Computed values

Task: estimate the DFT (r2SCAN) result for C1 N3 Th4 (Pm-3m).
Answer: bulk elastic modulus 177 GPa